CsSrBr3 [P4/mbm]
functional: revM11
calculated bandgap energy: 9.87 eV